Computed values

amorphous InGaZnO4, In atom (bonded to 5 O; to 6 O without the defect; 2.47 Å from the defect) at an O vacancy (charge 0; the missing O was bonded to 3 In and 1 Zn; nearest metals Zn at 1.6 Å, In at 1.6 Å, In at 2.3 Å, In at 2.5 Å and Ga at 3.6 Å)
functional: LAK on r2SCAN geometries
remark: such values missed their lab check, which had only other elements; a learned potential made the glass
¹¹⁵In quadrupolar coupling constant C_Q: -177 MHz

clean Ru(0001) surface, tetrakis(dimethylamido)hafnium adsorbed on a full inhibitor layer of butylphosphonic acid (bound by BuPO3H2 → PC4H10O3* + ½ H2; 5.7 per nm²), less one molecule per cell,, 1.57 nm² cell
functional: optB88-vdW//r2SCAN+rVV10
remark: not checked against measurements; the reference layer relaxed to a lower form
energy change on adsorption of the intact molecule (negative if bound): -0.85 eV